First-principles data

Crystal & System & Functional & Remark & Activation barrier with respect to the separately adsorbed reactants [eV] \\
\hline
reaction Rh(EtCp)(CO)2* + O* → Rh(cyclo[C(CHCH3)CHCHCHCH])(CO)2* + OH* on Rh(111) precovered with 7.6 O per nm² & 1.57 nm² cell & RPBE//rev-vdW-DF2 & the layer rearranges into a higher form than its reference, and a lower one may exist; the layer has a lower arrangement that the search missed; the search may have missed a lower arrangement of the layer & 1.07 \\
elementary step cyclo[C(CH$_{2}$CH$_{3}$)(O)CHCCHCH]* + O* -> cyclo[C(CH$_{2}$CH$_{3}$)(O)CHCCCH]* + OH* on the Ir(100) surface & - & r2SCAN+rVV10//rev-vdW-DF2 & the same calculation in rev-vdW-DF2 missed its lab check & 1.24 \\